Formula	Space group	Method	Result
AlNiGe	I4/mmm	DFT-r2SCAN	net magnetization 0.0 μ_B/atom
AlLi₅S₄	P2₁/m	DFT-r2SCAN	average volume per atom 17 Å^3/atom
PbNi3O6	Cmcm	r2SCAN+rVV10	formation energy -1.1 eV/atom
MnK₂I₄	P2₁/m	r2SCAN+rVV10	calculated direct gap Eg^dir 3.23 eV
IrTe2Cl	P21/m	DFT-HSE06	calculated bandgap energy 0.9 eV
Co₄SiP	P4/mmm	DFT-r2SCAN	density ρ 7.12 g/cm³; E_hull (compound itself excluded from the hull) 138 meV atom⁻¹; atomisation energy per atom 4.74 eV/atom; D(EF) 0.72 per eV per atom
Heusler Pd2HfAl	Fm-3m	DFT-r2SCAN	compression modulus 169 GPa
AgMgLaP₂	P3m1	r2SCAN+rVV10	density ρ 5.05 g/cm³; E_hull (compound itself excluded from the hull) -26 meV atom⁻¹; atomisation energy per atom 4.30 eV/atom
Al₇Fe₄Ti₅	P4mm	DFT-PBE	calculated bandgap energy 0.0 eV
Ho3O3Br2Cl	P4/nmm	DFT-PBE	density ρ 6.42 g/cm³; E_hull (compound itself excluded from the hull) 19 meV atom⁻¹
rhombohedral iron(III) fluoride	R-3c	r2SCANh	net magnetization 0.0 μ_B/atom
PbHgSr₂	Fm-3m	r2SCAN+rVV10	formation energy -0.7 eV/atom